Simulation summary

| Crystal | System | Theory | Remark | Result |
|---|---|---|---|---|
| Ru/Si-terminated CsCl-structured RuSi(110) with adsorbed cyclo[CCCHCHCHCH] | - | rev-vdW-DF2 | - | q_ads (Bader) -0.86 e; ΔΦ (after minus before adsorption) at one adsorbate per 0.97 nm² -0.62 eV; upper end of the adsorbate's harmonic vibrational spectrum 3095 1/cm |
| a free-standing (100) film of 2 cation layers cut from cubic (Fm-3m) HfO2 | bare, held to its symmetry | r²SCAN+rVV10 | not checked against measurements; keeps its phase only while its symmetry is held | average metal–oxygen bond distance for surface O bonded to 2 cations 2.09 Å; mean Bader charge of 2-coordinate oxygen at the surface -1.26 e |
| fluorine interstitial (F_i) in a-In-Ga-Zn-O with In:Ga:Zn = 3:1:2 | site where it relaxes to a fluoride ion in charge state -1, F coordinated to two Zn atoms at 2.01 and 2.17 Å, EF at the CBM, relative to ½F₂ | HISS | a learned potential made the glass; not checked against measurements; one site in one model | formation energy in charge state -1 -3.50 eV |
| amorphous Si₃N₄ surface with 4.3 NH₂ nm⁻² and 4.3 NH nm⁻² | tricarbonyl(1,3-cyclohexadiene)ruthenium adsorbed on a full inhibitor layer of butanal (bound by butanal → C4H8O*; 0.9 per nm²), A = 1.16 nm² per cell | r²SCAN+rVV10 | not checked against measurements; one patch of a glass that a learned potential made; the slab has a lower form | molecular adsorption energy, E(surface + molecule) − E(surface) − E(molecule) -0.82 eV |